Simulation summary

the reaction Ru(cymene)(chd)* → Ru(cyclo[CH2CHCHCHCHCH])(cymene)* + H* on Ru(10-15) precovered with 5.9 CO per nm² (1.69 nm² cell, chd: 1,3-cyclohexadiene, cymene: p-cymene) was studied in harmonic transition-state theory on optB88-vdW//rev-vdW-DF2 (remark: the same calculation in rev-vdW-DF2 missed its lab check on clean surfaces' barriers; the barrier may be too high, as the path starts above the reactants' lowest state; any barrier to entering the layer is left out; may be too fast, as any rise to the separated fragments isn't counted), where its log10(reaction probability per collision from the gas) at 300 °C, site blocking by the layer ignored equals 0.0.